DFT results

## Ag2CoGeSe4 (space group Pmn21)
PBEsol results
remark: not the ground state
mean density of states in a window of roughly ±0.4 eV centred on E_F: 0.499 states/eV per atom
near-E_F spin polarization: -43.49 %
largest single-site spin moment (m_max): 1.913 Bohr magnetons

## MgTiFe4 (space group F-43m)
PBEsol results
remark: doubtful
average volume per atom: 12.4 A^3/atom